Simulation summary

monoclinic ZrO2 (space group P21/c), C on O's site next to Mg on Zr's site, charge -1, spin 1/2, on the O site with 3 Zr at a mean 2.09 Å, about C1 symmetry, nucleus: Zr with 6 O at 2.05 to 2.29 Å and 1 C at 2.61 Å, 2.61 Å from the atom with the most spin by r²SCAN on HSE06 geometries (remark: this charge is never the stable one; the isotropic part lacks core polarization; in a test radical the isotropic part was over 25% off the all-electron value) → ⁹¹Zr anisotropic hyperfine coupling constant b (A∥ = a + 2b) -8.97 MHz